At the DD-RSH-CAM level, B on C's site in 4H-SiC (space group P63mc) (on the 2a site with 4 Si neighbours at a mean 1.89 Å) (remark: a charge may not be stable; this method missed its lab check on levels) shows an emission FWHM at 300 K for electron capture in charge state 0 of 0.46 eV. At the DD-RSH-CAM level, Si on N's site in h-BN (space group P63/mmc) (remark: this method missed its lab check on levels) shows an emission FWHM at 300 K for electron capture in charge state 0 of 0.62 eV.